r²SCAN on r²SCAN+rVV10 geometries run on C-face 4H-SiC(000-1) with 1 ML of H in on-top sites, O atom (in HO2; bonded to H and O) of reacted O2 (turned into HO2 (with H from the slab, on C)), coverage = 1.02/nm2 (remark: other products may be lower; less sure, as electrons probably drifted into a level that the hole pulls down) finished: atoms-in-molecules (AIM) charge on O with the core vacancy present and its charge counted = -0.52 e, gain in QTAIM electron population of the adsorbate due to the core hole (exaggerates the charge transfer) = 0.58
r²SCAN on r²SCAN+rVV10 geometries run on α-cristobalite SiO2(101) surface with 4.9 single silanol groups per nm², O atom (in C2H6AlO; bonded to C and Al; accepting an H bond from O) of the adsorbed product of the step O-AlMe2* + N2O → O-AlMe(OMe)* + N2 (earlier: AlMe3 monomer binds at O-H and loses Me as CH4), coverage = 0.61/nm2 (remark: the product may have lower forms) finished: atoms-in-molecules (AIM) charge on O in the ground state = -1.37 e, atoms-in-molecules (AIM) charge on O with the core vacancy present and its charge counted = -0.76 e, gain in QTAIM electron population of the adsorbate due to the core hole (exaggerates the charge transfer) = 0.12
r²SCAN on r²SCAN+rVV10 geometries run on hydroxylated monoclinic ZrO2(-111) surface (4.5 bridging OH/nm²), surface O atom (bonded to 2 Zr, and to Zr of the adsorbate; 0.4 Å below the adsorbate-free surface's top heavy atom) beside the adsorbed product of the step O-H* + O-Zr(NMe2)3* → (O)2Zr(NMe2)2* + HNMe2 (earlier: Zr(NMe2)4 binds at O-H and loses NMe2 as HNMe2), coverage = 0.75/nm2 (remark: the product may have lower forms) finished: atoms-in-molecules (AIM) charge on O in the ground state = -1.29 e, atoms-in-molecules (AIM) charge on O with the core vacancy present and its charge counted = -0.80 e
r²SCAN on r²SCAN+rVV10 geometries run on bare W(110) surface, O atom (bonded to C, and to 2 W of the surface; one of 2 alike) of intact adsorbed CoCp(CO)2, coverage = 0.88/nm2 (remark: at best metastable, as a reacted form is lower) finished: atoms-in-molecules (AIM) charge on O in the ground state = -1.14 e, atoms-in-molecules (AIM) charge on O with the core vacancy present and its charge counted = -0.76 e, gain in QTAIM electron population of the adsorbate due to the core hole (exaggerates the charge transfer) = 0.80
r2SCAN meta-GGA run on hexagonal boron nitride, magnesium–oxygen defect pair (Mg(B)–O(N)), at the measured lattice, charge 0, atom: O with 2 B at 1.41 Å and 1 Mg at 1.92 Å, part of the defect finished: QTAIM atomic charge of O in the ground state = -1.62 e
r²SCAN on r²SCAN+rVV10 geometries run on hydroxylated hexagonal La2O3(0001) with a surface OH concentration of 10.0 × 10¹⁴ cm⁻², surface O atom (bonded to 2 La, and to Si of the adsorbate; accepting an H bond from O; level with the adsorbate-free surface's top heavy atom) beside the adsorbed product of the step O-H* + SiH3(NiPr2) → O-SiH3* + HNiPr2, coverage = 0.83/nm2 (remark: one of several forms of this termination; the surface is metastable, as it has a lower form; the product may have lower forms) finished: atoms-in-molecules (AIM) charge on O in the ground state = -1.56 e
r2SCAN meta-GGA run on rhombohedral perovskite LAO, hafnium–hydrogen defect pair (Hf(Al)–H(i)), charge state 0 finished: 2-atom average of the O net atomic charge (Bader) at 3.2 Å from the defect center = -1.55 e, 2-atom average of the O net atomic charge (Bader) at 3.5 Å from the defect center = -1.55 e, 2-atom average of the La net atomic charge (Bader) at 3.6 Å from the defect center = 2.13 e, 2-atom average of the O net atomic charge (Bader) at 4.3 Å from the defect center = -1.54 e
r2SCAN meta-GGA run on monoclinic hafnia in P21/c, no. 14, scandium–yttrium defect pair (Sc(Hf)–Y(Hf)), charge state 0 finished: QTAIM charge of a single O atom 3.1 Å away from the defect centre = -1.35 e, QTAIM charge of a single O atom 3.6 Å away from the defect centre = -1.30 e, QTAIM charge of a single O atom 3.7 Å away from the defect centre = -1.30 e, QTAIM charge of a single O atom 3.8 Å away from the defect centre = -1.30 e, QTAIM charge of a single Hf atom 3.9 Å away from the defect centre = 2.65 e, QTAIM charge of a single O atom 4.3 Å away from the defect centre = -1.31 e